Crystal & Space group & Case & Functional & Remark & Result \\
\hline
intermetallic Sc$_{2}$MgGa$_{2}$ & P4/mbm & r2SCAN-optimized geometry & r2SCAN with spin–orbit coupling & - & product ρλ of resistivity and mean free path (constant mean free path, along a) 22.5 ×10⁻¹⁶ Ω m²; product ρλ of resistivity and mean free path (constant mean free path, along c) 11.1 ×10⁻¹⁶ Ω m²; product ρλ of resistivity and mean free path (constant mean free path, from the conductivity's mean over directions) 16.8 ×10⁻¹⁶ Ω m² \\
Cu3Au-type NaPb$_{3}$ & - & r2SCAN-optimized geometry & LAK & - & product ρλ of resistivity and mean free path (constant mean free path) 10.2 ×10⁻¹⁶ Ω m² \\
intermetallic Zr$_{3}$Pd$_{4}$ & R-3 & r2SCAN-optimized geometry & HSE06 & - & product ρλ of resistivity and mean free path (constant mean free path, along a) 27.5 ×10⁻¹⁶ Ω m²; product ρλ of resistivity and mean free path (constant mean free path, along c) 15.1 ×10⁻¹⁶ Ω m²; product ρλ of resistivity and mean free path (constant mean free path, from the conductivity's mean over directions) 21.6 ×10⁻¹⁶ Ω m² \\
intermetallic Ba$_{5}$Sn$_{3}$ & I4/mcm & r2SCAN-optimized geometry & r2SCAN & its Fermi surface is small, so slight doping could change this greatly & product ρλ of resistivity and mean free path (constant mean free path, along a) 147 ×10⁻¹⁶ Ω m²; product ρλ of resistivity and mean free path (constant mean free path, along c) 388 ×10⁻¹⁶ Ω m²; product ρλ of resistivity and mean free path (constant mean free path, from the conductivity's mean over directions) 185 ×10⁻¹⁶ Ω m² \\
intermetallic Lu$_{3}$Pd$_{4}$ & R-3 & r2SCAN-optimized geometry & r2SCAN with spin–orbit coupling & - & product ρλ of resistivity and mean free path (constant mean free path, along a) 22.5 ×10⁻¹⁶ Ω m²; product ρλ of resistivity and mean free path (constant mean free path, along c) 22.9 ×10⁻¹⁶ Ω m²; product ρλ of resistivity and mean free path (constant mean free path, from the conductivity's mean over directions) 22.6 ×10⁻¹⁶ Ω m² \\
tantalum germanide (TaGe$_{2}$) & P6$_{2}$22 & r2SCAN-optimized geometry & LAK & - & product ρλ of resistivity and mean free path (constant mean free path, along a) 16.3 ×10⁻¹⁶ Ω m²; product ρλ of resistivity and mean free path (constant mean free path, along c) 20.5 ×10⁻¹⁶ Ω m²; product ρλ of resistivity and mean free path (constant mean free path, from the conductivity's mean over directions) 17.4 ×10⁻¹⁶ Ω m² \\
intermetallic SrBi$_{3}$ & Pm-3m & r2SCAN-optimized geometry & PBEsol & without dispersion, so weakly bound layers or chains may lie too far apart & product ρλ of resistivity and mean free path (constant mean free path) 13.1 ×10⁻¹⁶ Ω m² \\
α-ThSi2-type LaSi2 & I41/amd & - & r2SCAN & not checked against measurements & product ρλ of resistivity and mean free path (constant mean free path, along a) 13.9 ×10⁻¹⁶ Ω m²; product ρλ of resistivity and mean free path (constant mean free path, along c) 15.2 ×10⁻¹⁶ Ω m²; product ρλ of resistivity and mean free path (constant mean free path, averaged over directions) 14.3 ×10⁻¹⁶ Ω m² \\
RhTe & P63/mmc & - & r2SCAN with spin–orbit coupling & not checked against measurements & product ρλ of resistivity and mean free path (constant mean free path, along a) 12.7 ×10⁻¹⁶ Ω m²; product ρλ of resistivity and mean free path (constant mean free path, along c) 8.63 ×10⁻¹⁶ Ω m²; product ρλ of resistivity and mean free path (constant mean free path, averaged over directions) 11.0 ×10⁻¹⁶ Ω m² \\
α-Ga & - & structure optimized with r2SCAN, axes chosen so that b > c > a & LAK & - & product ρλ of resistivity and mean free path (constant mean free path, along a) 11.5 ×10⁻¹⁶ Ω m²; product ρλ of resistivity and mean free path (constant mean free path, along b) 78.7 ×10⁻¹⁶ Ω m²; product ρλ of resistivity and mean free path (constant mean free path, along c) 26.2 ×10⁻¹⁶ Ω m²; product ρλ of resistivity and mean free path (constant mean free path, from the conductivity's mean over directions) 21.8 ×10⁻¹⁶ Ω m² \\
Ba3Ge2N2 & P21/m & r2SCAN structure, axes b < a < c & r2SCAN with spin–orbit coupling & without dispersion, so weakly bound layers or chains may lie too far apart & product ρλ of resistivity and mean free path (constant mean free path, from the conductivity's mean over directions) 56.8 ×10⁻¹⁶ Ω m² \\
FeB-type TiSi & Pnma & r²SCAN geometry, b < c < a setting & HSE06 & - & product ρλ of resistivity and mean free path (constant mean free path, along a) 36.0 ×10⁻¹⁶ Ω m²; product ρλ of resistivity and mean free path (constant mean free path, along b) 32.7 ×10⁻¹⁶ Ω m²; product ρλ of resistivity and mean free path (constant mean free path, along c) 35.7 ×10⁻¹⁶ Ω m²; product ρλ of resistivity and mean free path (constant mean free path, from the conductivity's mean over directions) 34.7 ×10⁻¹⁶ Ω m² \\
nickeline (NiAs) & P6$_{3}$/mmc & r2SCAN-optimized geometry & r2SCAN with spin–orbit coupling & the lattice has imaginary phonons at 295 K in one or more functionals & product ρλ of resistivity and mean free path (constant mean free path, along a) 8.91 ×10⁻¹⁶ Ω m²; product ρλ of resistivity and mean free path (constant mean free path, along c) 7.89 ×10⁻¹⁶ Ω m²; product ρλ of resistivity and mean free path (constant mean free path, from the conductivity's mean over directions) 8.54 ×10⁻¹⁶ Ω m² \\
KAu5 & P6/mmm & r2SCAN structure & PBEsol & - & product ρλ of resistivity and mean free path (constant mean free path, along a) 21.5 ×10⁻¹⁶ Ω m²; product ρλ of resistivity and mean free path (constant mean free path, along c) 12.9 ×10⁻¹⁶ Ω m²; product ρλ of resistivity and mean free path (constant mean free path, from the conductivity's mean over directions) 17.6 ×10⁻¹⁶ Ω m² \\
intermetallic LaZn$_{4}$ & Cmcm & r2SCAN-relaxed structure, c < a < b & LAK & - & product ρλ of resistivity and mean free path (constant mean free path, along a) 19.4 ×10⁻¹⁶ Ω m²; product ρλ of resistivity and mean free path (constant mean free path, along b) 19.1 ×10⁻¹⁶ Ω m²; product ρλ of resistivity and mean free path (constant mean free path, along c) 14.6 ×10⁻¹⁶ Ω m²; product ρλ of resistivity and mean free path (constant mean free path, from the conductivity's mean over directions) 17.4 ×10⁻¹⁶ Ω m² \\
YPtAl & Pnma & r2SCAN structure, axes b < a < c & LAK & - & product ρλ of resistivity and mean free path (constant mean free path, along a) 17.4 ×10⁻¹⁶ Ω m²; product ρλ of resistivity and mean free path (constant mean free path, along b) 16.7 ×10⁻¹⁶ Ω m²; product ρλ of resistivity and mean free path (constant mean free path, along c) 24.8 ×10⁻¹⁶ Ω m²; product ρλ of resistivity and mean free path (constant mean free path, from the conductivity's mean over directions) 19.0 ×10⁻¹⁶ Ω m² \\
intermetallic Au$_{2}$Be & I4/mmm & r2SCAN-optimized geometry & r2SCAN & - & product ρλ of resistivity and mean free path (constant mean free path, along a) 8.69 ×10⁻¹⁶ Ω m²; product ρλ of resistivity and mean free path (constant mean free path, along c) 8.64 ×10⁻¹⁶ Ω m²; product ρλ of resistivity and mean free path (constant mean free path, from the conductivity's mean over directions) 8.67 ×10⁻¹⁶ Ω m² \\
intermetallic LaRh & Cmcm & structure optimized with r2SCAN, axes chosen so that b > c > a & PBEsol & - & product ρλ of resistivity and mean free path (constant mean free path, along a) 26.3 ×10⁻¹⁶ Ω m²; product ρλ of resistivity and mean free path (constant mean free path, along b) 37.0 ×10⁻¹⁶ Ω m²; product ρλ of resistivity and mean free path (constant mean free path, along c) 20.4 ×10⁻¹⁶ Ω m²; product ρλ of resistivity and mean free path (constant mean free path, from the conductivity's mean over directions) 26.3 ×10⁻¹⁶ Ω m² \\
Ta5N6 & P63/mcm & r2SCAN structure & r2SCAN with spin–orbit coupling & - & product ρλ of resistivity and mean free path (constant mean free path, along a) 22.5 ×10⁻¹⁶ Ω m²; product ρλ of resistivity and mean free path (constant mean free path, along c) 14.4 ×10⁻¹⁶ Ω m²; product ρλ of resistivity and mean free path (constant mean free path, from the conductivity's mean over directions) 19.0 ×10⁻¹⁶ Ω m² \\
intermetallic ZrIr & Cmcm & - & PBEsol & not checked against measurements & product ρλ of resistivity and mean free path (constant mean free path, along a) 9.53 ×10⁻¹⁶ Ω m²; product ρλ of resistivity and mean free path (constant mean free path, along b) 40.9 ×10⁻¹⁶ Ω m²; product ρλ of resistivity and mean free path (constant mean free path, along c) 19.7 ×10⁻¹⁶ Ω m²; product ρλ of resistivity and mean free path (constant mean free path, averaged over directions) 16.7 ×10⁻¹⁶ Ω m² \\
intermetallic SrCu & P6$_{3}$/mmc & r2SCAN-optimized geometry & r2SCAN & without dispersion, so weakly bound layers or chains may lie too far apart & product ρλ of resistivity and mean free path (constant mean free path, along a) 19.9 ×10⁻¹⁶ Ω m²; product ρλ of resistivity and mean free path (constant mean free path, along c) 19.6 ×10⁻¹⁶ Ω m²; product ρλ of resistivity and mean free path (constant mean free path, from the conductivity's mean over directions) 19.8 ×10⁻¹⁶ Ω m² \\
Y3Pt2Ga9 & Immm & r2SCAN structure, axes a < b < c & LAK & - & product ρλ of resistivity and mean free path (constant mean free path, along a) 16.0 ×10⁻¹⁶ Ω m²; product ρλ of resistivity and mean free path (constant mean free path, along b) 18.1 ×10⁻¹⁶ Ω m²; product ρλ of resistivity and mean free path (constant mean free path, along c) 35.4 ×10⁻¹⁶ Ω m²; product ρλ of resistivity and mean free path (constant mean free path, from the conductivity's mean over directions) 20.5 ×10⁻¹⁶ Ω m² \\
β-ZrSi & Cmcm & r2SCAN-relaxed structure, c < a < b & PBEsol & - & product ρλ of resistivity and mean free path (constant mean free path, along a) 25.9 ×10⁻¹⁶ Ω m²; product ρλ of resistivity and mean free path (constant mean free path, along b) 22.9 ×10⁻¹⁶ Ω m²; product ρλ of resistivity and mean free path (constant mean free path, along c) 20.7 ×10⁻¹⁶ Ω m²; product ρλ of resistivity and mean free path (constant mean free path, from the conductivity's mean over directions) 23.0 ×10⁻¹⁶ Ω m² \\
lutetium tin carbide (Lu$_{3}$SnC) & Pm-3m & r2SCAN-optimized geometry & r2SCAN & - & product ρλ of resistivity and mean free path (constant mean free path) 20.6 ×10⁻¹⁶ Ω m² \\
TaRuTe4 & Pmn21 & r2SCAN structure, axes a < b < c & PBEsol & without dispersion, so weakly bound layers or chains may lie too far apart & product ρλ of resistivity and mean free path (constant mean free path, along a) 23.3 ×10⁻¹⁶ Ω m²; product ρλ of resistivity and mean free path (constant mean free path, along b) 116 ×10⁻¹⁶ Ω m²; product ρλ of resistivity and mean free path (constant mean free path, along c) 155 ×10⁻¹⁶ Ω m²; product ρλ of resistivity and mean free path (constant mean free path, from the conductivity's mean over directions) 51.7 ×10⁻¹⁶ Ω m² \\
beta-PdBi & - & at the r2SCAN equilibrium geometry, lattice constants ordered b < a < c & r2SCAN & - & product ρλ of resistivity and mean free path (constant mean free path, along a) 14.5 ×10⁻¹⁶ Ω m²; product ρλ of resistivity and mean free path (constant mean free path, along b) 14.3 ×10⁻¹⁶ Ω m²; product ρλ of resistivity and mean free path (constant mean free path, along c) 15.6 ×10⁻¹⁶ Ω m²; product ρλ of resistivity and mean free path (constant mean free path, from the conductivity's mean over directions) 14.8 ×10⁻¹⁶ Ω m² \\
titanium nickel arsenide (TiNiAs) & Pnma & at the r2SCAN equilibrium geometry, lattice constants ordered b < a < c & HSE06 & - & product ρλ of resistivity and mean free path (constant mean free path, along a) 17.9 ×10⁻¹⁶ Ω m²; product ρλ of resistivity and mean free path (constant mean free path, along b) 28.1 ×10⁻¹⁶ Ω m²; product ρλ of resistivity and mean free path (constant mean free path, along c) 24.9 ×10⁻¹⁶ Ω m²; product ρλ of resistivity and mean free path (constant mean free path, from the conductivity's mean over directions) 22.8 ×10⁻¹⁶ Ω m² \\
rubidium copper sulfide (Rb$_{3}$Cu$_{8}$S$_{6}$) & C2/m & r²SCAN geometry, b < c < a setting & r2SCAN with spin–orbit coupling & - & product ρλ of resistivity and mean free path (constant mean free path, from the conductivity's mean over directions) 51.8 ×10⁻¹⁶ Ω m² \\
lutetium cobalt germanide (LuCoGe$_{2}$) & Cmcm & structure optimized with r2SCAN, axes chosen so that b > c > a & LAK & - & product ρλ of resistivity and mean free path (constant mean free path, along a) 11.4 ×10⁻¹⁶ Ω m²; product ρλ of resistivity and mean free path (constant mean free path, along b) 39.0 ×10⁻¹⁶ Ω m²; product ρλ of resistivity and mean free path (constant mean free path, along c) 8.85 ×10⁻¹⁶ Ω m²; product ρλ of resistivity and mean free path (constant mean free path, from the conductivity's mean over directions) 13.2 ×10⁻¹⁶ Ω m² \\
bismuth platinum telluride (BiPtTe) & P2$_{1}$3 & r2SCAN-optimized geometry & r2SCAN with spin–orbit coupling & without dispersion, so weakly bound layers or chains may lie too far apart & product ρλ of resistivity and mean free path (constant mean free path) 20.2 ×10⁻¹⁶ Ω m² \\
B2 LiPd & - & r2SCAN-optimized geometry & PBEsol & - & product ρλ of resistivity and mean free path (constant mean free path) 9.34 ×10⁻¹⁶ Ω m² \\
intermetallic Li$_{4}$Ba$_{3}$Bi$_{4}$ & Immm & r²SCAN geometry, a < b < c setting & r2SCAN & without dispersion, so weakly bound layers or chains may lie too far apart & product ρλ of resistivity and mean free path (constant mean free path, along a) 142 ×10⁻¹⁶ Ω m²; product ρλ of resistivity and mean free path (constant mean free path, along b) 66.1 ×10⁻¹⁶ Ω m²; product ρλ of resistivity and mean free path (constant mean free path, along c) 610 ×10⁻¹⁶ Ω m²; product ρλ of resistivity and mean free path (constant mean free path, from the conductivity's mean over directions) 126 ×10⁻¹⁶ Ω m² \\